amorphous Al₂O₃ surface with an OH density of 7.2 nm⁻², reaction C6H5FN* + H* → FC6H4NH2 at a full inhibitor layer of FC6H4NH2 (bound by FC6H4NH2 + OH* → C6H5NF* + H2O; 3.6 per nm²), 1.11 nm² cell by transition-state theory on ωB97M-V//r2SCAN+rVV10 (remark: r2SCAN+rVV10 missed its lab check on layers' densities and losses; one patch of a glass that a learned potential made; the slab has a lower form) -> Arrhenius activation energy of the forward reaction (250 °C) 0.77 eV, log10 of the rate constant of the forward reaction in s⁻¹ (250 °C) 5.4, log10 of the reverse rate constant in s⁻¹ (250 °C) 6.3, Arrhenius activation energy of desorption of the gaseous product (250 °C) 1.20 eV, log10 of the rate constant of desorption of the gaseous product in s⁻¹ (250 °C) 6.9
amorphous HfO₂ surface with an OH density of 6.7 nm⁻², reaction C6H11O* + H* → C6H12O at a full inhibitor layer of 3-hexyne (bound by hexyne + H* → C6H11*; 2.5 per nm²), 1.19 nm² cell by transition-state theory on r2SCAN+rVV10 (remark: this method missed its lab check on layers' densities and losses; one patch of a glass that a learned potential made) -> Arrhenius activation energy of the forward reaction (250 °C) 0.55 eV, log10 of the prefactor of the forward reaction in s⁻¹ (250 °C) 13.6, log10 of the rate constant of the forward reaction in s⁻¹ (250 °C) 8.2, log10 of the reverse rate constant in s⁻¹ (250 °C) 11.9, Arrhenius activation energy of desorption of the gaseous product (250 °C) 1.19 eV, log10 of the prefactor of desorption of the gaseous product in s⁻¹ (250 °C) 18.1